Calculated properties

compound  space group  system  theory  remark  result
an adlayer of Al(CH3) on Ir(100)  -  1.19 nm² cell  rev-vdW-DF2  a forced packing, past saturation  Φ(θ = 10.9 nm⁻²) 4.86 eV; Bader net charge per adsorbed species (mean) at 10.9/nm² 1.38 e; Φ(θ = 11.8 nm⁻²) 4.81 eV; Bader net charge per adsorbed species (mean) at 11.8/nm² 1.40 e; Φ(θ = 13.4 nm⁻²) 4.47 eV; Bader net charge per adsorbed species (mean) at 13.4/nm² 1.40 e
Co  Fm-3m  isolated [100] wire in vacuum, 1 nm in diameter,, 26 atoms per unit cell  r2SCAN on rescaled PBEsol geometries  this method missed its lab check on elements' work functions  electron work function 4.04 eV
Al3 Pt2  P-3m1  isolated [10-10] wire in vacuum, 0.75 nm in diameter,, 20 atoms/cell, cell formula Al12Pt8  RPBE on rescaled r2SCAN geometries  this method missed its lab check on elements' work functions; partly reconstructed from the ideal cut; a lower structure may have been missed; counted from a Fermi level inside its gap  electron work function 4.27 eV
Al1 Ni1  Pm-3m  freestanding 5.06 nm thick membrane with (110) surface orientation, made, thickness of 25 atomic planes  RPBE on rescaled r2SCAN geometries  this method missed its lab check on elements' work functions  electron work function 4.65 eV
Pt2 Si1  I4/mmm  isolated [001] wire in vacuum, 0.63 nm in diameter,, 12 atoms/cell, cell formula Pt8Si4  PBEsol on rescaled r2SCAN geometries  this method missed its lab check on elements' work functions  electron work function 5.08 eV
Re  P63/mmc  free-standing 2.95 nm thick (10-11) film, 28 atomic layers, both faces Re-terminated and cut 0.35 Å above the next layer  PBEsol on rescaled r2SCAN geometries  this method missed its lab check on elements' work functions  electron work function 5.06 eV
PdSi  Pnma  free-standing 0.61 nm thick (001) film, 8 atomic layers, both faces Si-terminated and cut 0.73 Å above the next Pd layer  r2SCAN meta-GGA  this method missed its lab check on elements' work functions  electron work function 4.64 eV
a rearranged form of bare C54-TiSi2(001), after adsorbing 3.8 S per nm²  -  1.57 nm² cell  r2SCAN+rVV10  a rebuilt layer, which a real surface needn't reach  φ 4.26 eV; change in work function from the unmodified surface -0.24 eV
C adlayer on θ-CuAl2(101) (Al/Cu termination)  -  surface cell area 1.41 nm²  rev-vdW-DF2  the surface itself rearranges; lies above a mixture of thinner and denser layers in rev-vdW-DF2  Φ(θ = 2.1 nm⁻²) 4.46 eV; Bader net charge per adsorbed species (mean) at 2.1/nm² -2.62 e; Φ(θ = 4.3 nm⁻²) 4.30 eV; Bader net charge per adsorbed species (mean) at 4.3/nm² -2.69 e; Φ(θ = 6.4 nm⁻²) 4.16 eV; Bader net charge per adsorbed species (mean) at 6.4/nm² -2.59 e
Ag(111) surface carrying 1.2 adsorbed sulfur atoms per nm², with no termination before adsorption  -  0.86 nm² surface cell  r2SCAN+rVV10  this method missed its lab check on level shifts  φ 4.98 eV; change in work function from the unmodified surface 0.47 eV
Al3Ti  I4/mmm  free-standing 3.21 nm thick (001) film, D022 structure, 15 atomic layers, both faces Al-terminated  PBEsol on rescaled r2SCAN geometries  this method missed its lab check on elements' work functions  electron work function 4.24 eV
Al2 Au1  Fm-3m  isolated [110] wire in vacuum, 0.57 nm in diameter,, 6 atoms/cell, cell formula Al4Au2  RPBE on rescaled r2SCAN geometries  this method missed its lab check on elements' work functions; partly reconstructed from the ideal cut; counted from a Fermi level inside its gap; run without spin, though it may be magnetic  electron work function 4.28 eV
Mo(211) surface carrying 2.1 adsorbed bromine atoms per nm², with no termination before adsorption  -  0.97 nm² surface cell  r2SCAN+rVV10  its electronic state is in doubt; r2SCAN+rVV10's magnetism here may be an artefact; this method missed its lab check on level shifts  φ 4.47 eV; change in work function from the unmodified surface 0.27 eV
an adlayer of Al(CH3) on Al-terminated Ni2Al3(10-11)  -  1.21 nm² cell  rev-vdW-DF2  -  Φ(θ = 9.1 nm⁻²) 4.34 eV; Bader net charge per adsorbed species (mean) at 9.1/nm² -0.10 e; Φ(θ = 9.9 nm⁻²) 4.25 eV; Bader net charge per adsorbed species (mean) at 9.9/nm² -0.09 e; Φ(θ = 10.8 nm⁻²) 4.24 eV
initially bare Rh(100), after adsorbing 10.5 Br per nm²  -  1.15 nm² cell  rev-vdW-DF2//r2SCAN+rVV10  a rebuilt layer, which a real surface needn't reach; r2SCAN+rVV10 missed its lab check on level shifts; r2SCAN+rVV10's magnetism here may be an artefact  φ 6.22 eV; change in work function from the unmodified surface 0.84 eV
As1 Nb1  I4_1md  freestanding 0.68 nm thick membrane with (112) surface orientation, made, 6 atomic planes, different top and bottom terminations (top: Nb), ordered array of 3.2 O adatoms per nm² on the upper surface  RPBE on rescaled r2SCAN geometries  this method missed its lab check on elements' work functions  mean work function φ (upper and lower surfaces) 4.41 eV
initially bare ZrN(100), after adsorbing 28.6 F per nm²  -  0.84 nm² cell  RPBE//r2SCAN+rVV10  a rebuilt layer, which a real surface needn't reach; its electronic state is in doubt; the slab may be too thin  φ 5.45 eV; change in work function from the unmodified surface 3.32 eV
Al3 Hf1  I4/mmm  freestanding 1.11 nm thick membrane with (001) surface orientation, made, D0₂₂ structure, 5 atomic layers, Al-terminated on both faces  RPBE on rescaled r2SCAN geometries  this method missed its lab check on elements' work functions  electron work function 4.21 eV
Au(111) surface carrying 4.6 adsorbed oxygen atoms per nm², with no termination before adsorption  -  0.87 nm² surface cell  r2SCAN+rVV10  a rebuilt layer, which a real surface needn't reach; this method missed its lab check on level shifts  φ 5.84 eV; change in work function from the unmodified surface 0.57 eV
Al1 Pt1  P2_13  freestanding 1.22 nm thick membrane with (100) surface orientation, made, 10-atomic-layer slab, both surfaces Al/Pt-terminated and cut 0.92 Å above the next Al/Pt layer, ordered N adlayer on the top surface at 4.2 atoms/nm²  r2SCAN meta-GGA  this method missed its lab check on elements' work functions; the adsorbed layer is unstable against desorbing as molecules  mean work function φ (upper and lower surfaces) 4.90 eV
Nb3Al  Pm-3n  free-standing 0.72 nm thick (100) film, 5 atomic layers, both faces Al/Nb-terminated  PBEsol on rescaled r2SCAN geometries  this method missed its lab check on elements' work functions  electron work function 4.27 eV
Nb(110) surface carrying 4.3 adsorbed sulfur atoms per nm², with no termination before adsorption  -  0.92 nm² surface cell  r2SCAN+rVV10  this method missed its lab check on level shifts  φ 5.04 eV; change in work function from the unmodified surface 0.35 eV
Al3 Pd2  P-3m1  freestanding 3.1 nm thick membrane with (0001) surface orientation, made, 30 atomic layers, Al termination top and bottom, bulk-truncated d12(Al–Pd) = 1.02 Å  RPBE on rescaled r2SCAN geometries  this method missed its lab check on elements' work functions  electron work function 4.22 eV
Co1 Si1  P2_13  freestanding 0.62 nm thick membrane with (110) surface orientation, made, 12 atomic layers, Si-terminated on both faces and cut 0.58 Å above the next Co/Si layer, with an ordered H adlayer of 3.7 atoms/nm² on the top face  PBEsol on rescaled r2SCAN geometries  this method missed its lab check on elements' work functions  mean work function φ (upper and lower surfaces) 4.97 eV
ZrSi2  Cmcm  free-standing 0.84 nm thick (110) film, 14 atomic layers, both faces Si-terminated and cut 0.37 Å above the next Si layer  r2SCAN meta-GGA  this method missed its lab check on elements' work functions  electron work function 5.09 eV
Ni2 Si1  Pnma  freestanding 1.23 nm thick membrane with (100) surface orientation, made, 30-layer slab, Ni-terminated on both sides, outermost Ni–Ni interlayer spacing 0.63 Å before relaxation  PBEsol on rescaled r2SCAN geometries  this method missed its lab check on elements' work functions  electron work function 4.85 eV
Ru(10-10) surface carrying 2.2 adsorbed fluorine atoms per nm², with no termination before adsorption  -  0.92 nm² surface cell  r2SCAN+rVV10  not fully relaxed; r2SCAN+rVV10's magnetism here may be an artefact; this method missed its lab check on level shifts  φ 5.46 eV; change in work function from the unmodified surface 0.60 eV
NiSi2  Fm-3m  free-standing 1.24 nm thick (111) film, 12 atomic layers, both faces Si-terminated and cut 0.78 Å above the next Ni layer, with 8 N atoms/nm² adsorbed in an ordered layer on the top face  RPBE on rescaled r2SCAN geometries  this method missed its lab check on elements' work functions  mean work function φ (upper and lower surfaces) 5.40 eV
Mo3 Si1  Pm-3n  isolated [110] wire in vacuum, 0.87 nm in diameter,, 28 atoms/cell, cell formula Mo21Si7  r2SCAN meta-GGA  this method missed its lab check on elements' work functions  electron work function 3.73 eV
Al2 Pt1  Fm-3m  freestanding 2.29 nm thick membrane with (110) surface orientation, made, thickness of 11 atomic planes  r2SCAN meta-GGA  this method missed its lab check on elements' work functions  electron work function 4.57 eV
Os1 Si1  Pm-3m  freestanding 0.44 nm thick membrane with (100) surface orientation, made, 3 atomic planes, top and bottom surfaces terminated by silicon  r2SCAN meta-GGA  this method missed its lab check on elements' work functions  electron work function 5.28 eV